DFT results

When V_O–H complex near the a-HfO$_{2}$/a-InGaZn$_{4}$O$_{7}$ interface (0.6 Å into the a-InGaZn$_{4}$O$_{7}$ from interface 1) is calculated with DFT (r2SCAN) (remark: one site in one model; a metastable level in HSE06; the glass itself may hold the carrier; the passivant doesn't stay bonded at the defect; includes a wider rearrangement of the stack; its depth differs with its charge; the same calculation in HSE06 missed its lab check), the ε(+2/+1) − E$_{VBM}$, a-InGaZn$_{4}$O$_{7}$ is 0.62 eV.
We ran rev-vdW-DF2//r²SCAN+rVV10 on SiH$_{4}$ on the wurtzite ZnO(10$\bar{1}$0) facet, hydroxylated with 3.0 terminal and 3.0 bridging OH per nm² and carrying 3.0 H$_{2}$O per nm² (molecular adsorption, coverage 0.75 nm⁻²) (remark: not checked against measurements) and found that its E$_{slab}$+ads − E$_{slab}$ − E$_{ads}$,free is -0.25 eV.
We ran DFT (r2SCAN) on a Ga atom (with a share of the trapped electrons; neighbours O at 1.87, 1.89 and 1.96 Å; nearest metal Ga at 2.38 Å; 2.82 Å from the defect) at interstitial H (charge -1; as a hydroxyl; nearest metals Ga at 2.4 Å, Ga at 2.4 Å, Ga at 2.8 Å, Ga at 3.0 Å and Ga at 3.3 Å) in non-crystalline Ga$_{2}$O$_{3}$ (remark: a learned potential made the glass; metals trap two of the electrons, and in HSE06 such forms are almost never as stable as charge +1; includes a lasting rearrangement of the glass) and found that its increase in s-electron count within the atomic sphere relative to the same atom without the defect is 0.13.
When an N atom (bonded to 2 C and Si; accepting an H bond from O) of intact adsorbed SiMe2(NMe2)2 on hydroxyl-covered monoclinic HfO$_{2}$($\bar{1}$11) with OH densities of 2.3 nm⁻² (terminal) and 2.3 nm⁻² (bridging) (adsorbed at an areal density of 0.76/nm²) is calculated with r²SCAN ΔSCF on r²SCAN+rVV10 geometries (remark: its lab check passed, but had no case like this), the BE(N 1s) relative to E$_{vac}$ of the surface prior to adsorption (single-line experimental calibration) is 403.81 eV.
When a Zn atom (bonded to 4 O at 1.86 to 2.23 Å) in low-density amorphous InGaZnO$_{4}$ (5.53 g/cm³) (quenched sample no. 5, free of defects) is calculated with r²SCAN with semicore states (remark: such values missed their lab check; a learned potential made the glass), the C_Q(⁶⁷Zn) is 31.1 MHz.
When migration of the O atom from a deeper site toward the Si-terminated (10$\bar{1}$2) surface of TaSi$_{2}$ (least tightly bound of 5 adsorbed O per cell (4.9 per nm²), returning to its most stable surface site from its most stable site up to 2.15 Å below, with the others kept on the surface) is calculated with rev-vdW-DF2 (remark: not checked against measurements; the saddle leads to a state with a displaced host atom), the effective barrier for the overall process, ZPE not included is 0.52 eV, the barrier zero-point correction ΔZPE is -0.04 eV and the pre-exponential factor at 300 °C is 9.6e+12 s⁻¹.
We ran LAK on r²SCAN geometries on a Zn atom (bonded to 4 O; 3.41 Å from the defect) at an O vacancy holding two H (charge 0; as two H on metals; the missing O was bonded to 1 Ga and 3 Zn; nearest metals Zn at 1.6 Å, Ga at 1.9 Å, Zn at 1.9 Å, Zn at 3.0 Å and Zn at 3.2 Å) in amorphous oxide of Ga and Zn in the atomic ratio 1:2 (remark: such values missed their lab check; a learned potential made the glass) and found that its C_Q(⁶⁷Zn) is 33.1 MHz.
We ran ωB97M-V/SMD//B3LYP-D4 on the aqueous cleavage of the Ga-O bond of Ga(OH)2(H2O)-OIn(OH)2(H2O) (a cluster model of an oxide of In, Ga, Zn or Sn, such as IGZO or ITO) by oxalic acid (1 M etchant, 3 more waters treated explicitly, bond from the metal to the incoming group forms first) (remark: this method missed its lab check; includes the metal's uptake of water; the metal may hold too few waters; forms with a further bridge, which can be much lower, were left out) and found that its Gibbs free energy of association of the separated reactants into the reactant complex at 25 °C is -7.7 kJ/mol, its Gibbs energy of activation Δ‡G for TS1 measured from the isolated reactants (formation of the Ga-O bond, 25 °C) is 24.8 kJ/mol, its G$_{rel}$ of the 1st intermediate (intact bond, new metal-bound group other than H2O, T = 25 °C, referenced to separated reactants) is -52.6 kJ/mol, its ΔG‡ of TS2 (2 H transfers) measured from the separated reactants at 25 °C is -18.7 kJ/mol, its Gibbs energy of the 2nd intermediate with respect to the infinitely separated reactants at 25 °C (bond retained, new group other than water coordinated to the metal) is -18.9 kJ/mol and its G$_{rel}$ of the 3rd TS (Ga-O bond-breaking step, T = 25 °C, zero at isolated reactants) is -9.7 kJ/mol.